Calculated properties

With r²SCAN, we obtain for CdPbO$_3$ (space group R$\bar{3}$, No. 148) an electron effective mass m$_n$* (density of states) of 0.12 m₀, an effective density of states in the conduction band at 300 K of 1.1e+18 cm^-3, an energy separation between the two lowest conduction bands of 3.55 eV, a hole effective mass of 3.2 m₀, a hole DOS mass m$_{dh}$ of 9.7 m₀ and a valence-band effective DOS at 300 K of 7.6e+20 cm^-3.

With r²SCAN+rVV10, we obtain for Bi$_4$SnIn$_2$Ba$_2$ (space group C2/m, No. 12) a heat of formation of -0.53 eV per atom.